Simulation summary

According to PW91, CaSO4 (Pmn21) has a mean electron mass of 0.53 m_e.